We ran r2SCAN on Cl_Sc at the Σ11 (113)[1-10] symmetric tilt boundary in L1_2-ordered Al3Sc (replacing Sc at the most compressed boundary site, coverage of one solute atom per 1.11 nm²) (remark: not checked against measurements) and found that its segregation energy from a substitutional site in bulk Al3Sc (negative if bound) is 0.42 eV.